1. B-tantalum pentoxide [C2/c, monoclinic], O_i (q = 0) defect, Ta-rich environment, 28 atoms per supercell: HSE06 (remark: doubtful: it includes the strain energy of another functional's geometry) formation energy 6.19 eV
2. NaFeSO4F [P-1, triclinic], H_O defect (site 4 of 4), substituted fraction x = 1/16: HISS theoretical gap between filled and empty levels 3.257 eV, net spin moment of the cell 1 μB, largest spin moment on one atom 3.560 μB
3. (1 0 0)-oriented BaAuSn surface [Imm2, orthorhombic], 7.4 Å slab: PBEsol work function 3.01 eV
4. (1 1 0)-oriented Sc5Bi4Te surface [I4/m, tetragonal], 13.2 Å slab: HSE06 density of states within about 0.2 eV of the Fermi level 0.247 states/eV per atom
5. (11-20)-oriented HgPbO3 surface [R-3, rhombohedral], 8.7 Å slab: HSE06 theoretical band gap 1.03 eV
6. NbCrS5 [P21/m, monoclinic], isolated sheet, number of layers: 1: HISS magnetic moment 0.43 μB per atom
7. (1 1 0)-oriented RhAg3Zn4 surface [P4/mmm, tetragonal], 10.8 Å slab: r2SCAN (remark: doubtful) density of states within about 0.2 eV of the Fermi level 0.319 states/eV per atom
8. (11-20)-oriented VTa2NbC4 surface [R3m, rhombohedral], 4.6 Å slab: PBEsol theoretical band gap 0.00 eV
9. MgCd3STe3 [R3m], (11-20) surface, 4.5 Å film: r2SCAN+SOC (remark: doubtful: it includes the strain energy of another functional's geometry) surface energy 0.25 J/m²
10. Rh5PtAl6 [Cmmm, orthorhombic], Vac_Rh (q = 0) defect (site 3 of 3), 36-atom supercell: LAK density of states within about 0.4 eV of the Fermi level 0.293 states/eV per atom
11. AgCuInGaSe4 [I-4], Zn substituting for In, 1 in 4: r2SCAN lattice constant a 5.856 Å, lattice constant c 11.34 Å, mean distance from the doped site to its 4 nearest neighbours 2.475 Å, change in volume per atom -1.683 %
12. ordered Cd0.5Zn0.5SiAs2 [I-4, tetragonal], Au_Zn defect, substituted fraction x = 1/8: PBEsol (remark: doubtful) net spin moment of the cell 0.163 μB, largest spin moment on one atom 0.020 μB